- Ni2BaSi2 (Cmcm), pair: Ni Si: PET-OMATPES, in a cluster expansion on structures that the potential relaxed and DFT didn't (remark: or higher) order–disorder transition temperature from an MLIP-based cluster expansion 4000 K, complete disordering temperature (MLIP-based cluster expansion) 4000 K
- ZrCo2Ge (Fm-3m), pair: Ge Zr: PET-OMATPES, in a cluster expansion on structures that the potential relaxed and DFT didn't (remark: or higher) order–disorder transition temperature from an MLIP-based cluster expansion 4000 K, complete disordering temperature (MLIP-based cluster expansion) 4000 K